LaCuO2(01-12) covered by RbH(100) | r2SCAN+rVV10 with HSE06 band edges | valence-band offset (RbH minus LaCuO2): 0.13 eV | conduction-band offset (RbH minus LaCuO2): 0.21 eV
P63/mmc SrIn2P2(0001) on R-3c AlF3(01-12) | r2SCAN+rVV10 with HSE06 band edges | valence-band offset (SrIn2P2 minus AlF3): 7.28 eV | conduction-band offset (SrIn2P2 minus AlF3): -2.47 eV